DFT results

| Compound | Symmetry | System | Functional | Remark | Result |
|---|---|---|---|---|---|
| cubic La2O3 | Ia-3 | interstitial F | DD-RSH-CAM | a lower state may be missing; the guest may have taken a host atom's site; this method missed its lab check | max. stable charge state q 1 e |
| Ru | Fm$\bar{3}$m | in uniaxial strain normal to (100), lateral lattice held | GGA-PBEsol | - | tensile Cauchy stress σ at a strain of 1.2% 5.93 GPa; tensile Cauchy stress σ at a strain of 3% 14.1 GPa; tensile Cauchy stress σ at a strain of 6% 26.1 GPa |
| h-BN | P6$_3$/mmc | complex of O on the N site and Si on the B site, at the measured lattice, charge +1, spin 1/2, about Cs symmetry, nucleus: O with 2 B at 1.47 Å and 1 Si at 1.75 Å, part of the defect, 1.75 Å from the atom with the most spin | r2SCAN on HSE06 geometries | in a test radical the isotropic part was over 25% off the all-electron value | isotropic hyperfine parameter a for ¹⁷O -77.6 MHz; anisotropic part b of the ¹⁷O hyperfine interaction (A∥ = a$_{iso}$ + 2b) -10.4 MHz |
| amorphous In-Ga-Zn-O (In:Ga:Zn = 1:1:2) | - | O atom (neighbours Ga at 1.82 Å (which has 4 O), Zn at 1.93 Å (4 O), In at 2.04 Å (5 O)), defect-free, quenched sample 5, 1 eV broadening, energy scale calibrated to ZnO's measured peak | LAK with a full core hole on r2SCAN geometries | such values missed their lab check; a learned potential made the glass | photon energy at which the O K-edge absorption cross section first reaches 0.25 Mb 531.91 eV; centre of gravity of the oxygen K-edge X-ray absorption spectrum over 528–548 eV 538.75 eV; O K-edge NEXAFS peak position (1st of 3) 533.9 eV; O K-edge NEXAFS peak energy (2nd peak out of 3) 536.8 eV; photon energy at the 3rd of 3 O K-edge absorption maxima 540.7 eV |